Calculated properties

crystal  case  functional  remark  average ICOHP of the I-In bonds for added I coordinated to 1 In [eV]  mean I-In bond order (ICOBI) for added I bonded to 1 In
initially bare InP(110), after adsorbing 4.1 I per nm²  1.47 nm² cell  r²SCAN+rVV10  a rebuilt layer, which a real surface needn't reach; from a provisional projection  -4.55  0.85